Calculated properties

We ran r2SCAN+rVV10 on amorphous Zn₁₉.₅In₁₄.₈Sn₈O₅₇.₇ (remark: a learned potential made the glass; this method failed its lab check; its conductivities tend to be low) and found that its AF thermal conductivity at 300 K is 0.786 W m⁻¹ K⁻¹ and its Dth at 300 K is 0.301 mm²/s.

When amorphous Si₂₁.₉B₁₀.₆Sr₄O₆₃.₆ is calculated with r2SCAN+rVV10 (remark: a learned potential made the glass), the density is 2.549 g/cm3, the Young modulus is 57.529 GPa, the ⟨CN_cation⟩ is 4.120, the bond length averaged over all bonds is 1.766 angstrom and the formation energy is -2.897 eV/atom.

When amorphous Ge16Se75Te9 is calculated with r2SCAN+rVV10 (remark: a learned potential made the glass; this method failed its lab check; its conductivities tend to be low), the thermal conductivity (Allen-Feldman, 600 K) is 0.133 W m⁻¹ K⁻¹.

We ran r2SCAN+rVV10 on amorphous Hf₂₅.₉Zn₁₁.₁O₆₃ (remark: a learned potential made the glass) and found that its isochoric specific heat capacity from harmonic phonons at 100 K is 0.134 J g⁻¹ K⁻¹, its isochoric specific heat capacity from harmonic phonons at 150 K is 0.195 J g⁻¹ K⁻¹, its isochoric specific heat capacity from harmonic phonons at 200 K is 0.242 J g⁻¹ K⁻¹, its isochoric specific heat capacity from harmonic phonons at 250 K is 0.277 J g⁻¹ K⁻¹, its isochoric specific heat capacity from harmonic phonons at 300 K is 0.303 J g⁻¹ K⁻¹ and its isochoric specific heat capacity from harmonic phonons at 400 K is 0.335 J g⁻¹ K⁻¹.